formula  space group  case  method  result
InGeSe3  R-3  -  hybrid DFT (HSE06)  calculated least direct gap 1.82 eV; calculated band gap with spin-orbit coupling 1.40 eV
Ge₇Si₂₅ (101̄) surface  #1  -  DFT (r2SCAN)  surface energy 1.45 J/m²
ZrSnO₄  #65  -  DFT (r2SCAN)  electronic permittivity 4.32; lowest optical vibration 124 cm⁻¹; highest vibration at Γ, with the longitudinal shift 765 cm⁻¹; largest principal refractive index 2.16; largest principal Born charge of Zr 6.31 e
Zr4AlSnC2  P-6m2  -  DFT (r2SCAN)  formation energy -0.82 eV per atom
Sn₄TeS₃  #2  -  r2SCAN+rVV10  volume 26.9 Å³ per atom
SrV₂O₅  #59  -  Meep, on r2SCAN+U with the gap of HSE06  wire-grid extinction ratio at 193 nm 16.8 dB; wire-grid transmittance at 193 nm 28 %
Fe6Zn2C  P4/mmm  (001) surface  DFT (r2SCAN)  surface energy 1.67 J/m²
Cu₂HgSnSe₂S₂  #5  -  optB86b-vdW  formation energy -0.28 eV per atom
Ba₃Zn₂P₄  #12  -  hybrid DFT (HSE06)  calculated band gap 0.23 eV
ScNb₂O₆  #136  -  DFT (r2SCAN)  shear modulus 91 GPa; Young's modulus 238 GPa
Mo₂Si  #162  -  DFT (r2SCAN)  density 6.92 g/cm³; energy above competing phases 657 meV/atom; cohesive energy 5.02 eV/atom; states at Fermi level 0.38 per eV per atom
K₂SeS₂ (221) surface  #36  -  r2SCAN+rVV10  surface energy 0.35 J/m²